Computed values

Compound	Space group	Case	Method	Remark	Formation energy from the elements [eV per atom]	experiment
CsCl-type YPd	-	-	PBEsol	-	-0.86	YPd (phase not stated): formation enthalpy = -0.984 eV/atom (298 K, high temperature calorimetry)
PbCd4S5	R3m	-	PET-OMat-S (machine-learned potential)	-	-0.58	-
InAl3N3Sb	Cm	-	PBEsol	-	-0.63	-
SnTiO3	Amm2	-	MS2	-	-2.42	-
Ru2Co3Ga	Cmmm	-	r2SCAN	doubtful: it includes the strain energy of another functional's geometry	0.13	-
Y6IrTeSe	P-62c	-	PET-MAD-S 1.6 (machine-learned potential)	-	-1.00	-
Ni4Rh5Zn	P4/mmm	-	LAK	doubtful: it includes the strain energy of another functional's geometry	0.08	-
AmBr2	P21/c	-	r2SCAN	-	-2.22	-
CdZr3Se	Cmcm	-	TM	doubtful: it includes the strain energy of another functional's geometry	-0.51	-
Cu4Se3	I41/amd	-	MACE-MPA-0 (machine-learned potential)	-	0.01	-
Ni2Ag2In5Bi	P3m1	-	r2SCAN	-	0.00	-
PbBiSbB2O7	R3	-	PBEsol	-	-1.77	-
ZrTaNb6	Amm2	-	HSE06	-	0.06	-
AgInTeSe	P1	P1 order with 58% unlike pairs	optPBE-vdW	doubtful: it includes the strain energy of another functional's geometry	-0.31	-
copper gallium diselenide (CuGaSe2)	Ibam	-	r2SCAN+D3(BJ)	-	-0.41	CuGaSe2 (I-42d): formation enthalpy = -316.6 kJ/mol, or -0.8203 eV/atom
ordered SnHgSe0.5Te1.5	I4/mmm	-	r2SCAN	-	-0.18	-
InAuSn	I4/mmm	-	PBEsol	-	-0.10	-
Ag2InBi3	Amm2	-	PET-OMat-S (machine-learned potential)	doubtful: it relaxed to a cell whose proportions differ from the given one's by over 8%	0.10	-
RaCaScPO6	F-43m	-	HSE06	-	-2.80	-
LaYSbBi	R3m	-	MS0	-	-1.19	-
CsSrCaO6I	R3	-	r2SCAN-L	doubtful: it includes the strain energy of another functional's geometry	-1.81	-
WFeCo4Al2	R-3m	-	AM05	doubtful: it includes the strain energy of another functional's geometry	-0.27	-
Ni7AuIn4	P-6m2	-	r2SCAN	-	0.02	-
CaMg5As4	P-3m1	-	PBEsol	-	-0.78	-